Task: estimate the hybrid DFT (HSE06) result for a Si vacancy with added 3 H near the interface of SiO2 on the polar faces of 4H-SiC (3.2 Å inside 4H-SiC from interface 1, SiO2/4H-SiC on the (0001) Si face) (remark: one site in one model; shallow levels aren't counted).
Answer: stable charge state in the p-type limit (EF at the top of the 4H-SiC valence band) 0.00 e and stable charge state for EF at the 4H-SiC conduction band minimum -1 e